First-principles data

crystal & space group & functional & remark & result \\
\hline
V5WN6 & P-62m & revTPSS & - & DOS within ~0.4 eV of E$_{F}$ 0.243 states/eV per atom \\
FeNiPd$_{2}$P$_{2}$ & P-4m2 & LDA (VWN) & - & DOS within ~0.4 eV of E$_{F}$ 0.314 states/eV per atom \\
Ca$_{3}$MgAg$_{5}$La$_{3}$ & Imm2 & HISS & - & DOS within ~0.4 eV of E$_{F}$ 0.644 states/eV per atom; CaMg$_{2}$La–CaAg$_{2}$La mixing energy (Fm-3m endmembers as reference) 12.09 meV per atom \\
HfTaSi & P4/nmm & HSE06 & - & DOS within ~0.4 eV of E$_{F}$ 0.314 states/eV per atom \\
Sc4Te7Se & P1 & PBEsol & - & DOS within ~0.4 eV of E$_{F}$ 0.230 states/eV per atom; highest Γ-point phonon frequency of the simulation cell 246.7 cm^-1; ScSe$_{2}$–ScTe$_{2}$ mixing energy (C2/m endmembers as reference) 18.92 meV per atom \\
Ca$_{4}$Cu$_{3}$AuGa$_{2}$ & Cm & PBEsol & - & DOS within ~0.4 eV of E$_{F}$ 0.515 states/eV per atom; Voigt–Reuss–Hill shear modulus 28.30 GPa; Hill Young's modulus E$_{H}$ 73.32 GPa; highest Γ-point phonon frequency of the simulation cell 213.7 cm^-1; Ca$_{2}$Cu$_{2}$Ga–Ca$_{2}$Au$_{2}$Ga mixing energy (Immm endmembers as reference) -7.663 meV per atom; Hill-averaged Poisson ratio 0.295 \\
TaCu$_{2}$Al & Cmmm & LDA (VWN) & - & DOS within ~0.4 eV of E$_{F}$ 0.512 states/eV per atom \\
Sc$_{2}$MnFeAu$_{8}$ & I4/mmm & rVV10 & - & DOS within ~0.4 eV of E$_{F}$ 0.575 states/eV per atom; spin polarisation in the vicinity of the Fermi level -33.89 %; maximum local spin moment 3.836 μB \\
CdSiAsN & I2$_{1}$2$_{1}$2$_{1}$ & PBEsol & - & DOS within ~0.4 eV of E$_{F}$ 0.087 states/eV per atom \\
Zr$_{8}$AgAuIn$_{2}$ & C2/m & OFR2 & - & DOS within ~0.4 eV of E$_{F}$ 0.915 states/eV per atom \\
cubic perovskite SrNiO$_{3}$ & - & r2SCAN & - & DOS within ~0.4 eV of E$_{F}$ 0.863 states/eV per atom; maximum local spin moment 0.773 μB \\
BaPd$_{4}$O$_{8}$ & R-3m & AM05+U & doubtful: a missing or small moment may come from starting with too little spin, or none & DOS within ~0.4 eV of E$_{F}$ 0.836 states/eV per atom \\